Calculated properties

Y2W2Si2C [C2/m] / DFT-r2SCAN (remark: metallic, and in good metals electrons carry most of the heat) / ratio of bulk to shear moduli (K/G) 1.85 / longitudinal sound velocity 5.68 km s⁻¹ / sound velocity v_T (shear mode) 3.18 km s⁻¹ / average sound speed v_avg 3.54 km s⁻¹ / Debye temperature 406 K / minimum phonon thermal conductivity 0.99 W/m·K
C5H9N3S [P-1] / DFT-HSE06 / calculated direct band gap 3.62 eV / calculated E_g^SOC 3.50 eV
Ta2Mo [I4/mmm] / DFT-r2SCAN / avg. Bader vol. (Ta) 16.8 Å3 / avg. Bader vol. (Mo) 17.8 Å3
La6Ga5Al [Immm] / DFT-r2SCAN / absorption cross section per unit volume of a small sphere in water from 400 to 700 nm 15 μm²/μm³ / absorption cross section per unit volume of a small sphere in water from 700 to 1350 nm 3.2 μm²/μm³
MnAl2Te4 [I-4] / DFT-HSE06 / calculated direct band gap 2.64 eV / calculated E_g^SOC 2.39 eV
Sr3FeSbO7 [I4mm] / DFT-r2SCAN / Néel temperature 341 K / mean-field transition temperature T_MF 769 K / Θ_CW -705 K / bandwidth of spin-wave excitations 86 meV / maximum spin wave speed c_max 37 km s⁻¹ / lowest magnon propagation speed 0.26 km s⁻¹
Fe2Ga9 [P2_1/c] / DFT-r2SCAN / electronic DOS at the Fermi energy 0.29 per eV per atom
SrCaMgGa [F-43m] / DFT-r2SCAN / unscreened Drude ħω_p 4.34 eV / ħω of the lowest plasmon 10.38 eV / plasmonic quality factor −ε_1/ε_2 at 633 nm 0.36 / solar-weighted absorptance of an optically thick sample 37 % / luminous transmittance T_lum for a 10 nm thin film 26 % / average interband ε₂ between 800 and 2500 nm 28
Pd5Cu2Bi [I4/mmm] / DFT-r2SCAN / average Bader charge of Pd -0.23 e / average Bader charge of Cu 0.25 e / average Bader charge of Bi 0.67 e
V2Os2Al [I4/mmm] / DFT-r2SCAN / absorption cross section per unit volume of a small sphere in water from 400 to 700 nm 5.4 μm²/μm³ / absorption cross section per unit volume of a small sphere in water from 700 to 1350 nm 2.3 μm²/μm³
K3InC12O12F18 [P-3] / DFT-r2SCAN / single-crystal elastic constant C15 4.3 GPa
CuSiF6·4H2O [P2_1/c] / r2SCAN+U+rVV10 / distance to the convex hull 0.0 meV per atom / mass density 2.75 g/cm3; vs measured: density 2.56 g/cm³ (monoclinic, 298 K)
Ti3Nb3B4 [Amm2] / DFT-r2SCAN / bulk modulus 214 GPa
Fe2PtGa [P4/mmm] / DFT-r2SCAN / unscreened Drude ħω_p 5.10 eV / smallest principal Drude plasma energy ħω_p 4.04 eV / ħω of the lowest plasmon 17.37 eV / plasmonic quality factor −ε_1/ε_2 at 633 nm 0.27 / solar-weighted absorptance of an optically thick sample 38 % / luminous transmittance T_lum for a 10 nm thin film 24 %
C13H17NO2Se [P-1] / r2SCAN with spin–orbit coupling / VB spin splitting 0.00 meV / valence-band spin-splitting coefficient α 0.00 eV Å / conduction-band spin splitting 0.00 meV / linear spin-splitting coefficient of the conduction band 0.00 eV Å
ScMg2Au [P4mm] / DFT-r2SCAN / avg. Bader vol. (Sc) 13.6 Å3 / avg. Bader vol. (Mg) 16.3 Å3 / avg. Bader vol. (Au) 35.6 Å3